- BaYAlS4 (barium yttrium aluminum sulfide) in No. 11: r2SCAN+rVV10 main component V_zz of the EFG tensor at Ba -7.94 ×10²¹ V/m², asymmetry parameter η of the Ba EFG tensor 0.16, abs(C_Q) for Ba 45.3 MHz, highest-frequency Ba NQR line 22.8 MHz, main component V_zz of the EFG tensor at Y 6.91 ×10²¹ V/m², asymmetry parameter η of the Y EFG tensor 0.91
- IrZn2Ga intermetallic in No. 194: r2SCAN meta-GGA main component V_zz of the EFG tensor at Zn -4.18 ×10²¹ V/m², asymmetry parameter η of the Zn EFG tensor 0.00, abs(C_Q) for Zn 12.3 MHz, highest-frequency Zn NQR line 3.70 MHz, main component V_zz of the EFG tensor at Ga 17.5 ×10²¹ V/m², asymmetry parameter η of the Ga EFG tensor 0.00
- C2H8AsNO6 in P21/c: r2SCAN+rVV10 main component V_zz of the EFG tensor at As 7.94 ×10²¹ V/m², asymmetry parameter η of the As EFG tensor 0.72, abs(C_Q) for As 59.7 MHz, highest-frequency As NQR line 32.3 MHz, main component V_zz of the EFG tensor at N 2.72 ×10²¹ V/m², asymmetry parameter η of the N EFG tensor 0.21
- (NH4)4(UO2)2(C2O4)3(SCN)2·2H2O in No. 2: r2SCAN+rVV10 main component V_zz of the EFG tensor at U 108 ×10²¹ V/m², asymmetry parameter η of the U EFG tensor 0.08, main component V_zz of the EFG tensor at S 18.7 ×10²¹ V/m², asymmetry parameter η of the S EFG tensor 0.04, abs(C_Q) for S 31.4 MHz, highest-frequency S NQR line 15.7 MHz
- Mn2Te3 (manganese telluride) in No. 193: r2SCAN meta-GGA main component V_zz of the EFG tensor at Mn -0.09 ×10²¹ V/m², asymmetry parameter η of the Mn EFG tensor 0.00, abs(C_Q) for Mn 0.694 MHz, highest-frequency Mn NQR line 0.208 MHz, main component V_zz of the EFG tensor at Te 12.5 ×10²¹ V/m², asymmetry parameter η of the Te EFG tensor 0.84
- Ni2In-type EuH2: r2SCAN meta-GGA main component V_zz of the EFG tensor at Eu 17.6 ×10²¹ V/m², asymmetry parameter η of the Eu EFG tensor 0.00, abs(C_Q) for Eu 383 MHz, highest-frequency Eu NQR line 115 MHz
- AgScS2 in R3m: r2SCAN meta-GGA main component V_zz of the EFG tensor at Ag -3.33 ×10²¹ V/m², asymmetry parameter η of the Ag EFG tensor 0.00, main component V_zz of the EFG tensor at Sc 0.27 ×10²¹ V/m², asymmetry parameter η of the Sc EFG tensor 0.00, abs(C_Q) for Sc 1.44 MHz, highest-frequency Sc NQR line 0.309 MHz
- CaYPt4In2 intermetallic in No. 187: r2SCAN meta-GGA main component V_zz of the EFG tensor at In 15.6 ×10²¹ V/m², asymmetry parameter η of the In EFG tensor 0.00, abs(C_Q) for In 292 MHz, highest-frequency In NQR line 48.6 MHz
- Ba2MgIn3Al4 intermetallic in No. 115: r2SCAN meta-GGA main component V_zz of the EFG tensor at Ba 3.93 ×10²¹ V/m², asymmetry parameter η of the Ba EFG tensor 0.76, abs(C_Q) for Ba 22.4 MHz, highest-frequency Ba NQR line 12.2 MHz, main component V_zz of the EFG tensor at Mg -1.41 ×10²¹ V/m², asymmetry parameter η of the Mg EFG tensor 0.00
- Ag2MgBr4 (silver magnesium bromide) in No. 121: r2SCAN+rVV10 main component V_zz of the EFG tensor at Br -10.3 ×10²¹ V/m², asymmetry parameter η of the Br EFG tensor 0.39, abs(C_Q) for Br 77.1 MHz, highest-frequency Br NQR line 39.5 MHz
- LaNiCuGe2 (lanthanum nickel copper germanide) in No. 129: r2SCAN meta-GGA main component V_zz of the EFG tensor at La 5.21 ×10²¹ V/m², asymmetry parameter η of the La EFG tensor 0.00, abs(C_Q) for La 25.9 MHz, highest-frequency La NQR line 5.56 MHz, main component V_zz of the EFG tensor at Ni -2.10 ×10²¹ V/m², asymmetry parameter η of the Ni EFG tensor 0.00
- TaGe (tantalum germanide) in No. 71: r2SCAN meta-GGA main component V_zz of the EFG tensor at Ta -12.3 ×10²¹ V/m², asymmetry parameter η of the Ta EFG tensor 0.65, abs(C_Q) for Ta 940 MHz, highest-frequency Ta NQR line 192 MHz, main component V_zz of the EFG tensor at Ge 8.36 ×10²¹ V/m², asymmetry parameter η of the Ge EFG tensor 0.96
- Na3Ba2EuBiSb2 in No. 38: r2SCAN+rVV10 main component V_zz of the EFG tensor at Ba 9.92 ×10²¹ V/m², asymmetry parameter η of the Ba EFG tensor 0.11, abs(C_Q) for Ba 56.6 MHz, highest-frequency Ba NQR line 28.4 MHz, main component V_zz of the EFG tensor at Eu 10.5 ×10²¹ V/m², asymmetry parameter η of the Eu EFG tensor 0.08
- ScMn2GeC in Cmcm: r2SCAN meta-GGA main component V_zz of the EFG tensor at Sc 4.42 ×10²¹ V/m², asymmetry parameter η of the Sc EFG tensor 0.22, abs(C_Q) for Sc 23.5 MHz, highest-frequency Sc NQR line 5.02 MHz, main component V_zz of the EFG tensor at Mn -6.32 ×10²¹ V/m², asymmetry parameter η of the Mn EFG tensor 0.91
- YPu4O10 in I4/m: r2SCAN+U main component V_zz of the EFG tensor at Y -0.35 ×10²¹ V/m², asymmetry parameter η of the Y EFG tensor 0.00
- KMgPO4·6H2O in No. 31: r2SCAN+rVV10 main component V_zz of the EFG tensor at K -2.07 ×10²¹ V/m², asymmetry parameter η of the K EFG tensor 0.43, abs(C_Q) for K 3.02 MHz, highest-frequency K NQR line 1.56 MHz, main component V_zz of the EFG tensor at Mg 0.84 ×10²¹ V/m², asymmetry parameter η of the Mg EFG tensor 0.44